A neutral Ga vacancy defect (site 2 of 2) in In4Ga2As5Sb (P1) (24-site supercell, all Δμ = 0 relative to the elemental phases) was studied in vdW-DF3-opt1 (remark: doubtful: it includes the strain energy of another functional's geometry), where its formation enthalpy equals 1.9 eV.
The (11-20) surface of CaZnSbH (R-3m) (4.3 Å film) was studied in optB88-vdW (remark: doubtful: it includes the strain energy of another functional's geometry), where its surface energy equals 0.6 J/m^2.
Within r2SCAN, the (110) face of platinum nickel antimonide (PtNiSb4) (P2/m) (6.3 Å thick layer) is found to have a surface energy of 0.7 J/m^2.
Within r2SCAN, palladium zinc silicide (Pd6ZnSi) (I4/mmm) is found to have an enthalpy of formation of -0.4 eV per atom.
The (11-20) face of titanium molybdenum ruthenium nitride (TiMo2RuN4) (P-3m1) (5.7 Å thick layer) was studied in r2SCAN, where its D(E) averaged from about 0.2 eV below to about 0.2 eV above EF equals 0.577 states/eV per atom.
a (11-20)-oriented LaPbSbO6 surface (P312) (8.2 Å thick layer) was studied in HSE06, where its mean nearest-neighbour (NN) spacing equals 2.012 Å, its slab thickness between the outermost nuclei equals 7.328 Å and its shortest interatomic contact equals 1.891 Å.
Within r²SCAN+rVV10, Nb on the Al site in aluminum antimonide (AlSb) (F-43m) (1/16 substitution) is found to have a substitution energy E_sub of 2.2 eV.
Within LDA, Sn substituting for Sc (15-fold site) in Sc5Si3 (P63/mcm) (1 in 20) (remark: doubtful: it includes the strain energy of another functional's geometry) is found to have a substitution energy E_sub of 1.2 eV.
The (11-20) face of HfPdNiAl intermetallic (P-6m2) (4.1 Å thick layer) was studied in LDA, where its work function Φ equals 4.4 eV.
a (11-20)-oriented PbCd2STe2 surface (P3m1) (11.7 Å thick layer) was studied in HSE06, where its EA equals 3.2 eV.
Within PBEsol, Co on the Mo site in rhombohedral MoB2 (1/8 substitution) is found to have a D(E) averaged from about 0.4 eV below to about 0.4 eV above EF of 0.384 states/eV per atom, a spin polarization near EF of 1.11 %, a total spin moment per cell of 0.765 μ_B and a max. atomic spin moment ms of 0.510 μ_B.
Within HSE06, the (100) face of CaYZn4 intermetallic (Immm) (4.4 Å thick layer) is found to have a work function Φ of 3.4 eV.